Simulation summary

At the HSE06 level, Ge2SeTe [R3m] shows a lattice parameter along the a axis of 4.054 angstrom, a lattice constant c of 21.29 angstrom, a mass density of 5.784 g cm⁻³, a mean NN distance of 2.726 angstrom and a min. internuclear distance of 2.663 angstrom.
According to r2SCAN, P at the O position (site 1 of 6) in CoI2O6 [P21] (substitution level 1/24) has a lattice parameter along the a axis of 5.574 angstrom, a unit cell dimension b of 5.188 angstrom, a lattice constant c of 9.443 angstrom, a mean distance between the dopant and its 2 nearest neighbours of 2.322 angstrom and a relative change in volume per atom of 3.077 %.
At the HSE06 level, yttrium diselenide [P-1] shows a lattice parameter along the a axis of 9.353 angstrom, a unit cell dimension b of 4.470 angstrom, a lattice constant c of 7.630 angstrom, a mass density of 5.164 g cm⁻³, a mean NN distance of 2.679 angstrom and a mean nearest-neighbor distance dNN(Se) of 2.595 angstrom.
According to HSE06, Mg2AgAlS4 [I-42m] has a lattice parameter along the a axis of 5.726 angstrom and a lattice constant c of 10.76 angstrom.
According to r2SCAN, Si substituting for Ge (site 2 of 2) in Fe15GaGe4 [P4/mmm] (12.5% Si) has a lattice parameter along the a axis of 3.650 angstrom, a lattice constant c of 18.26 angstrom, a mean distance between the dopant and its 12 nearest neighbours of 2.563 angstrom and a relative change in volume per atom of -0.595 %.
At the r2SCAN+D3(BJ) level, InGa3Te3Se [P3m1] shows a lattice parameter along the a axis of 4.059 angstrom and a lattice constant c of 17.08 angstrom.
At the PBEsol level, Sn at the Ga position (site 2 of 3) in Ba2Pt3PdGa4 [C222] (substitution level 1/12) shows a lattice parameter along the a axis of 6.359 angstrom, a unit cell dimension b of 6.373 angstrom, a lattice constant c of 10.22 angstrom, a mean distance between the dopant and its 4 nearest neighbours of 2.684 angstrom and a relative change in volume per atom of 1.226 %.
At the r2SCAN level, B at the Ge position in GeCu2O4 [C2/c] (substitution level 1/4) shows a lattice parameter along the a axis of 7.695 angstrom, a unit cell dimension b of 7.692 angstrom, a lattice constant c of 6.249 angstrom, a mean distance between the dopant and its 4 nearest neighbours of 1.511 angstrom and a relative change in volume per atom of -3.982 %.
At the r2SCAN level, Se at the Ru position in ruthenium dioxide [Pa-3] (substitution level 1/8) shows a lattice parameter along the a axis of 4.883 angstrom, a mean distance between the dopant and its 6 nearest neighbours of 2.081 angstrom and a relative change in volume per atom of 2.808 %.
At the PBEsol level, Pd2InSb [P21/c] shows a lattice parameter along the a axis of 7.931 angstrom, a unit cell dimension b of 6.239 angstrom, a lattice constant c of 6.144 angstrom, a mass density of 9.820 g cm⁻³, a mean NN distance of 2.656 angstrom and an angle between the a and c axes of the conventional cell of 90.11 degrees.
According to HSE06, O at the S position in Rb2Pt3S4 [Fmmm] (substitution level 1/16) has a lattice parameter along the a axis of 6.389 angstrom, a unit cell dimension b of 10.81 angstrom, a lattice constant c of 13.40 angstrom, a mean distance between the dopant and its 3 nearest neighbours of 2.097 angstrom and a relative change in volume per atom of -0.879 %.
At the r2SCAN level, FeNiB [Pmma] shows a lattice parameter along the a axis of 9.610 angstrom, a unit cell dimension b of 3.007 angstrom and a lattice constant c of 5.625 angstrom.
According to r2SCAN, Al substituting for Pd (site 2 of 2) in D022 NbPd3 [I4/mmm] (1 in 27) has a lattice parameter along the a axis of 3.880 angstrom, a lattice constant c of 8.122 angstrom, a mean distance between the dopant and its 12 nearest neighbours of 2.776 angstrom and a relative change in volume per atom of 0.137 %.
According to r2SCAN, Ba substituting for Y (site 1 of 2) in hexagonal YGaO3 [P63cm] (1 in 6) has a lattice parameter along the a axis of 6.153 angstrom, a lattice constant c of 11.75 angstrom, a mean distance between the dopant and its 7 nearest neighbours of 2.634 angstrom and a relative change in volume per atom of 4.523 %.
At the r2SCAN level, Pd at the Ge position in germanium diselenide [I-42d] (substitution level 1/16) shows a lattice parameter along the a axis of 5.985 angstrom, a lattice constant c of 9.405 angstrom, a mean distance between the dopant and its 4 nearest neighbours of 2.414 angstrom and a relative change in volume per atom of -0.485 %.
At the r2SCAN level, indium(I) selenide [P63/mmc] shows a lattice parameter along the a axis of 4.178 angstrom and a lattice constant c of 11.16 angstrom.